Calculated properties

compound & symmetry & method & K_0 [GPa] \\
\hline
Pt5Ni4Cu & P4/mmm, No. 123 & EAM (force field) & 211 \\